DFT results

At the r2SCAN+rVV10 level, tetragonal Tl4CdI2Br4 (#128) shows a net magnetization of 0.00 μB per atom.